DFT results

| Compound | Space group | System | Method | Remark | Result |
|---|---|---|---|---|---|
| ordered In₀.₅Al₀.₅P | #115 | point defect Clᵢ | r2SCAN meta-GGA | the spin is unsure; a lower state may be missing | unpaired electrons (charge +1) 0.0; unpaired electrons (charge 0) 1; unpaired electrons (charge -1) 0.0; local moment on the Cl atom (charge 0, in its PAW sphere) 0.09 μB |
| H₂(ads) → 2 H(ads) on acac-covered Ir(211) (2.2 ligands nm⁻²) | - | 1.82 nm² cell, acac: acetylacetonate | harmonic transition-state theory on optB88-vdW//rev-vdW-DF2 | the same calculation in rev-vdW-DF2 missed its lab check on clean surfaces' barriers; it may split as it lands; the saddle is mainly another motion than the bond's breaking | log10 of the forward rate constant in s⁻¹ (200 °C) 9.2; log10 of the forward rate constant in s⁻¹ (300 °C) 9.6; log10 of the forward rate constant in s⁻¹ (400 °C) 9.9 |
| CH₃CH₂OH* dissociation into CH₃CHOH* + H* on the Rh(111) surface at an acac coverage of 1.9 nm⁻² | - | 1.57 nm² cell, acac: acetylacetonate | harmonic transition-state theory on RPBE//rev-vdW-DF2 | the reactant is unbound in this method, so this means little | log10 of the forward rate constant in s⁻¹ (200 °C) 3.2; log10 of the forward rate constant in s⁻¹ (300 °C) 4.9; log10 of the forward rate constant in s⁻¹ (400 °C) 6.0 |
| rutile TiO2 | P42/mnm | Ni on Ti's site, net spin 1 μB at charge -1 and 2 μB at charge -2 | DD-r2SCAN | depends on the cell's size | transition level above valence band (-1/-2) 0.84 eV; transition level below conduction band (-1/-2) 2.63 eV |
| reaction [CrO₂(OH)₂] + C₆H₈O₇ ⇌ [CrO₂(C₆H₇O₇)(OH)] + H₂O in aqueous solution | - | ligand, in any protonation state: citrate | PBE0-D3(BJ)/SMD//B3LYP-D4 with 12 explicit outer waters | not checked against measurements, and ωB97M-V/SMD's mean absolute error on binding constants is 2.5 log units; a species often fell apart among outer waters | log10 of the equilibrium constant at 25 °C -3.0 |
| Pca2₁ HfO₂ with 6.25% Y on cation sites and compensating vacancies on 1.56% of O sites, dopants filling adjacent cation planes perpendicular to the b axis in turn | - | σ = 0, Hf₃₀Y₂O₆₃ simulation cell, monodomain, direction 1 = longest axis, direction 3 = +P defined from the fluorite structure | r2SCAN meta-GGA | not checked against measurements | elastic constant C11 365 GPa; elastic constant C22 393 GPa; elastic constant C33 388 GPa; elastic constant C23 125 GPa; elastic constant C13 104 GPa; elastic constant C12 139 GPa |
| Sn_6 supported on single-layer h-BN | - | no chemical reaction with the support | HSE06+D3(BJ)//r2SCAN+rVV10 | the same calculation in r2SCAN+rVV10 missed its lab check | energy of the heaped or upright form less the flat-lying form -1.23 eV |
| CH₃ on the Ru(0001) surface at a p-cymene precoverage of 0.6 molecules nm⁻² | - | 1.59 nm² cell, cymene: p-cymene | optB88-vdW//rev-vdW-DF2 | the same calculation in rev-vdW-DF2 missed its lab check on clean surfaces; the clean surface's cell may differ in width | change in adsorption energy from the clean surface (positive if weaker) 0.09 eV |
| monoclinic ZrO2 | P21/c | W on Zr's site, charge -1, spin 3/2, about C1 symmetry, nucleus: O with 2 Zr at 2.04 to 2.13 Å and 1 W at 2.12 Å, 2.12 Å from the atom with the most spin | r2SCAN on HSE06 geometries | - | quadrupole coupling eQVzz/h of ¹⁷O -2.09 MHz; net spin on the atom (in its Voronoi cell) 0.081 electrons |
| clean β-Ga₂O₃(010) slab | - | ordered monolayer of the amine C10H6F17N (R-NH2 → RNH2*, R = 1H,1H,2H,2H-perfluorodecyl), 2.91 molecules per square nanometre, with 2 in the computational cell | optB88-vdW on rev-vdW-DF2 geometries | this kind of calculation missed its lab check; such changes were mostly too negative | change in work function on coating (the step in the vacuum level, with no band bending) -1.35 eV |
| rutile SnO₂ | - | point defect Fe_Sn, μ_tot(q = 0) = 4 μB, μ_tot(q = -1) = 5 μB | HSE06 hybrid DFT | such barriers missed their lab check, and real ones can be far lower | classical capture barrier from the configuration-coordinate curves (electron capture at charge 0) 0.14 eV; Marcus capture barrier (electron capture at charge 0) 0.26 eV; Marcus capture barrier (hole capture at charge -1) 0.00 eV |
| a-SiO₂ slab carrying 1.4 free OH per nm² of surface | - | etch step (*O)3Si(OH) + HF(g) → (*O)2SiF(OH) + *OH (HF breaking the Si-O back bond, with a neighbouring group of the surface as the proton's relay), scission of the 1.64 Å bond at the Si with starting Si-O bonds of 1.62, 1.64, 1.64 and 1.66 Å, in-plane cell area 1.45 nm² | HSE06-D3(BJ)//r2SCAN+rVV10 | not checked against measurements; one patch of a glass that a learned potential made; one site of one small amorphous model; other bonds change too; the surface is metastable, as it has a lower form | reaction energy (from the separated reactants to the product) -0.99 eV |
| amorphous In-Ga oxide (In:Ga = 1:2) | - | O atom (bonded to 1 In and 2 Ga at 1.83 to 2.17 Å), defect-free, quenched sample 6 | r2SCAN with semicore states | such values missed their lab check; a learned potential made the glass | quadrupole coupling C_Q of ¹⁷O -5.74 MHz |
| beta-Si₃N₄ | #176 | Ti_Si–Si_N, lowest-energy structure taken separately for each charge | HSE06 hybrid DFT | a charge isn't stable at this strain; not checked against measurements | change in formation energy at -2% biaxial strain in the (001) plane (charge +1, Fermi level at the valence band top) 1159 meV |
| amorphous In-Ga-O with In:Ga = 3:1 | - | O atom (bonded to 3 In and 1 Ga at 1.89 to 2.24 Å), no defects, quench #8 | LAK on r2SCAN geometries | such values missed their lab check; a learned potential made the glass | quadrupole coupling C_Q of ¹⁷O 1.71 MHz |
| Si on Hf's site near the interface of monoclinic HfO2(001) on amorphous SiO2 | - | 1.3 Å into the monoclinic HfO2 from interface 1, at a site bonded to 7 O | HSE06 hybrid DFT | one site in one model; this method missed its lab check; includes rebonding | mass-weighted displacement ΔQ between the charge states (0/-2) 10.5 amu^½ Å |
| amorphous oxide with a metal composition of In:Ga:Zn = 2:1:3 | - | Zn atom (bonded to 4 O; 3.48 Å from the defect) at an O vacancy (charge +2; the missing O was bonded to 2 In and 2 Zn; nearest metals In at 2.4 Å, In at 2.4 Å, Zn at 2.6 Å, Zn at 3.4 Å and Zn at 3.5 Å) | LAK on r2SCAN geometries | such values missed their lab check; a learned potential made the glass | quadrupole coupling C_Q of ⁶⁷Zn 27.9 MHz |
| amorphous oxide with a metal composition of In:Ga:Zn = 1:4:1 | - | O atom (bonded to 3 Ga; 3.16 Å from the defect) at interstitial H (charge -1; as H on metal; nearest metals Ga at 1.7 Å, Zn at 1.8 Å, Ga at 2.8 Å, Ga at 3.0 Å and Ga at 3.1 Å) | LAK on r2SCAN geometries | such values missed their lab check; a learned potential made the glass; usually not the lowest form at this charge | quadrupole coupling C_Q of ¹⁷O 5.26 MHz |
| monoclinic HfO₂ | #14 | Cuᵢ–Y_Hf, charge -2, atom: Cu with 4 O at 1.94 to 2.47 Å and 5 Hf at 2.55 to 2.82 Å, part of the defect | HSE06 ΔSCF on r2SCAN geometries | such values missed their lab check, which had only other elements | core-level Cu 2p binding-energy shift (relative to Cu on Hf's site at charge -3) 2.23 eV |
| 4H-SiC | #186 | S_C–P_Si, 4H polytype, charge +1, on the Si site with 4 C at 1.88 to 1.89 Å and the C site with 4 Si at 1.88 to 1.90 Å, atom: S with 3 Si at 2.14 to 2.15 Å and 1 P at 2.63 Å, part of the defect | r2SCAN ΔSCF | such values missed their lab check, which had only other elements | core-level S 2p binding-energy shift (relative to S on C's site at charge +2) -1.27 eV; initial-state part of the S 2p shift (relative to S on C's site at charge +2) -1.31 eV; final-state (screening) part of the S 2p shift (relative to S on C's site at charge +2) 0.04 eV |
| GaMe3 adsorbed on GaAs(110), with one OH on each top Ga and one H on each top As | - | coverage 0.74 per nm², intact | r2SCAN+rVV10 | not checked against measurements; the surface is metastable, as it has a lower form; at best metastable, as a reacted form is lower in r2SCAN+rVV10 | adsorption energy (negative if bound) -1.10 eV |
| unsupported (0001) slab of corundum-type α-Al₂O₃ (space group R3̄c) containing 7 cation layers | - | 1 lanthanum in place of aluminum per 78 Å² cell, second cation layer, clean surfaces, 2×2, Miller indices from a 4.8×4.8×13.0 Å cell | r2SCAN+rVV10 | not checked against measurements | mean effective coordination number of La 3.0; mean bond length of La 2.152 Å; mean Bader charge of La 2.11 e; mean change in the bond vectors far from the dopants 0.00 Å |
| MgO | #225 | point defect Co_Mg, defect charge of +1 | PBEsol (partly with r2SCAN force constants) + T-matrix | not checked against measurements; the defect's scattering is probably a little low; a charged defect's resonance can depend on the cell's size | lowest resonant phonon-scattering frequency (sharp or broad, from the scattering phase shifts) 11 THz |
| Sn–O bond cleavage in SnF₃-OSn(OH)₃ (a cluster model of SnO₂) by HF₂⁻ in aqueous solution | - | with 3 extra explicit water molecules and 1 M etchant, route where the new group first attaches to the metal | ωB97M-V/SMD//B3LYP-D4 | this method missed its lab check; the change with temperature is unreliable; the metal has fewer neighbors than in many solids, so may react far more easily than its film; the metal may hold too few waters; ωB97M-V's barriers on metals are below measured ones; forms with a further bridge, which can be much lower, were left out | Gibbs energy barrier at 80 °C (largest rise from the reactants or any minimum reached first) 82.0 kJ/mol; log10 of the Eyring rate per bond in s⁻¹ (80 °C, 1 mol/L of etchant) 0.7 |